amorphous HfO2 with 6.7 OH per nm², reaction O-[C3H9Si]* + LaCp3 → O-La(C5H5)2* + [C3H9Si]C5H5 (LaCp3 = tris(cyclopentadienyl)lanthanum) at a full inhibitor layer of (dimethylamino)trimethylsilane (bound by SiMe3(NMe2) + H* → SiC3H9* + C2H7N; 2.5 per nm²), less one molecule per cell,, 1.19 nm² cell
functional: rev-vdW-DF2//r²SCAN+rVV10
remark: not checked against measurements; one patch of a glass that a learned potential made
reaction energy with the products still adsorbed, referenced to the separated reactants: -0.25 eV
E(separated products) − E(separated reactants): 0.17 eV

Mo(110) (clean surface), reaction [O]* + Mo(cht)(CO)3 → [O]Mo(cht)(CO)2* + CO (Mo(cht)(CO)3 = tricarbonyl(cycloheptatriene)molybdenum) at a full inhibitor layer of acetic acid (bound by AcOH → C2H3O* + O* + ½ H2; 3.9 per nm²), 1.54 nm² cell
functional: rev-vdW-DF2//r²SCAN+rVV10
remark: not checked against measurements; a spectator ligand has slipped on or left its metal
reaction energy with the products still adsorbed, referenced to the separated reactants: 0.28 eV

bare (100) face of TiN, reaction [C6H6N]* + Si2Cl6 → Cl* + [C6H6N]Si(SiCl3)Cl2 at a full inhibitor layer of aniline (bound by aniline → C6H6N* + ½ H2; 4.5 per nm²), 1.78 nm² cell
functional: rev-vdW-DF2//r²SCAN+rVV10
remark: not checked against measurements; other bonds change too
E(separated products) − E(separated reactants): 0.22 eV

Cu(110) (clean surface), reaction Ru(tmm)(CO)3 → Ru(CO)3* + tmm* (Ru(tmm)(CO)3 = tricarbonyl(trimethylenemethane)ruthenium) at a full inhibitor layer of (dimethylamino)trimethylsilane (bound by SiMe3(NMe2) → SiC5H14N* + ½ H2; 1.9 per nm²), 1.08 nm² cell
functional: rev-vdW-DF2//r²SCAN+rVV10
remark: not checked against measurements; a surface atom is drawn up, over an unknown barrier; the inhibitors move aside, over an unknown barrier
reaction energy with the products still adsorbed, referenced to the separated reactants: -0.15 eV

dehydrated surface of amorphous SiO2 bearing strained, exposed Si centers and 1.4 free OH groups per square nanometer, reaction [C4H9S]* + Ru(EtCp)2 → EtCp* + [C4H9S]Ru(EtCp) (Ru(EtCp)2 = bis(ethylcyclopentadienyl)ruthenium) at a full inhibitor layer of butanethiol (bound by BuSH → C4H9S* + H*; 0.7 per nm²), 1.45 nm² cell
functional: rev-vdW-DF2//r²SCAN+rVV10
remark: not checked against measurements; one patch of a glass that a learned potential made; the slab has a lower form
reaction energy with the products still adsorbed, referenced to the separated reactants: 0.77 eV
E(separated products) − E(separated reactants): 2.14 eV

native oxide of tungsten, modeled as amorphous WO3 with 4.1 OH per nm², reaction O-H* + Ru(EtCp)(dmpd) → O-Ru(EtCp)* + Hdmpd (Ru(EtCp)(dmpd) = (2,4-dimethylpentadienyl)(ethylcyclopentadienyl)ruthenium), 1.46 nm² cell
functional: r²SCAN+rVV10
remark: not checked against measurements; one patch of a glass that a learned potential made
reaction energy with the products still adsorbed, referenced to the separated reactants: -1.26 eV
E(separated products) − E(separated reactants): 0.19 eV
desorption energy of the gaseous by-product: 1.45 eV

W(110) (clean surface), reaction C4H11O3Si* + H2 → Si(nBu)(OH)3 + H* at a full inhibitor layer of butyltrihydroxysilane (bound by Si(nBu)(OH)3 → SiC4H11O3* + ½ H2; 5.4 per nm²), 1.48 nm² cell
functional: r²SCAN+rVV10
remark: this method missed its lab check on layers' densities and losses
reaction energy with the products still adsorbed, referenced to the separated reactants: 1.05 eV
E(separated products) − E(separated reactants): 2.57 eV
energy of the separated products relative to the separated reactants, with surface annealing: 2.13 eV
desorption energy of the gaseous by-product: 1.52 eV

Si(110), with one H on each top Si atom, reaction Si-H* + MoOCl4 → Si-(MoOCl4·H)*, 1.25 nm² cell
functional: optB88-vdW//r²SCAN+rVV10
remark: not checked against measurements
reaction energy with the products still adsorbed, referenced to the separated reactants: -0.38 eV

amorphous MoO3 with 4.1 OH per nm² (a model of molybdenum's native oxide), carrying the product of Ru(dmbd)(CO)3 → Ru(dmbd)(CO)2* + CO, reaction Ru(dmbd)(CO)2* + H2 → Ru(dmbd)(CO)2(H2) (which leaves the surface), 1.46 nm² cell
functional: optB88-vdW//r²SCAN+rVV10
remark: not checked against measurements; a structure isn't fully relaxed; its electronic state is in doubt; one patch of a glass that a learned potential made; the precursor's own reaction is doubtful
reaction energy with the products still adsorbed, referenced to the separated reactants: 0.43 eV
desorption energy of the gaseous by-product: 1.18 eV

bare Ru(0001), reaction MoOCl4 → MoOCl3* + Cl*, 1.01 nm² cell
functional: RPBE//r²SCAN+rVV10
remark: not checked against measurements
reaction energy with the products still adsorbed, referenced to the separated reactants: -2.75 eV

amorphous Si3N4 film surface with NH2 and NH site densities of 4.3 and 4.3 nm⁻², respectively, reaction [C9H21NO3Si]H* + HfCl4 → [C9H21NO3Si]HfCl3* + HCl at a full inhibitor layer of (3-aminopropyl)triethoxysilane (bound by APTES → SiC9H22NO3* + H*; 1.7 per nm²), 1.16 nm² cell
functional: HSE06-D3(BJ)//r²SCAN+rVV10
remark: not checked against measurements; its edge-sharing tetrahedra may be unusually reactive; one patch of a glass that a learned potential made; the reference layer relaxed to a lower form; the slab has a lower form
E(separated products) − E(separated reactants): -0.18 eV

disordered RuO2 layer on Ru(0001), with 3.8 OH per nm² (a model of ruthenium's native oxide), reaction O-H* + MoO2Br2 → O-MoO2Br* + HBr, 1.57 nm² cell
functional: r²SCAN+rVV10
remark: not checked against measurements; one patch of a glass that a learned potential made; the product isn't quite the equation's
reaction energy with the products still adsorbed, referenced to the separated reactants: -1.22 eV
E(separated products) − E(separated reactants): -0.59 eV

amorphous Al2O3 at 7.2 OH per nm² with surface O-MoOF3* formed via O-H* + MoOF4 → O-MoOF3* + HF, reaction MoOF3* + H2 → MoHF3(OH)*, 1.11 nm² cell
functional: r²SCAN+rVV10
remark: not checked against measurements; one patch of a glass that a learned potential made; the slab has a lower form
reaction energy with the products still adsorbed, referenced to the separated reactants: 0.90 eV

Cu2O(100) with 5.6 bridging OH per nm² (a model of copper's native oxide), carrying the product of O-H* + RuCpEt(CO)2 → O-RuEt(CO)2* + CpH, reaction RuEt(CO)2* + H2 → RuH(CO)2* + C2H6, 1.43 nm² cell
functional: optB88-vdW//r²SCAN+rVV10
remark: not checked against measurements; its electronic state is in doubt; the path was followed in a higher electronic state; the precursor's own reaction is doubtful
reaction energy with the products still adsorbed, referenced to the separated reactants: 0.29 eV
desorption energy of the gaseous by-product: 0.37 eV

hydroxylated (0001) face of hexagonal wurtzite ZnO with OH in bridging positions at 5.6 groups per nm², reaction [C6H6N]* + MoCl5 → Cl* + [C6H6N]MoCl4 at a full inhibitor layer of aniline (bound by aniline + OH* → C6H6N* + H2O; 4.9 per nm²), less one molecule per cell,, 1.44 nm² cell
functional: r²SCAN+rVV10
remark: not checked against measurements; in the adsorbed product the ligand only bridges to the surface; its electronic state is in doubt; other bonds change too; the polar slab has an unscreened field; the reference layer relaxed to a lower form
reaction energy with the products still adsorbed, referenced to the separated reactants: -1.89 eV

bare cubic TaN(100), distorted, reaction Ta(NMe2)5 → Ta(NMe2)4* + NMe2* (Ta(NMe2)5 = pentakis(dimethylamido)tantalum) at a full inhibitor layer of bis(dimethylamino)dimethylsilane (bound by SiMe2(NMe2)2 → SiC4H12N* + C2H6N*; 1.3 per nm²), 1.54 nm² cell
functional: rev-vdW-DF2//r²SCAN+rVV10
remark: not checked against measurements; a product has no bond to the surface, and might desorb; its electronic state is in doubt; the ideal slab's distortion is peculiar to this cell
reaction energy with the products still adsorbed, referenced to the separated reactants: -0.06 eV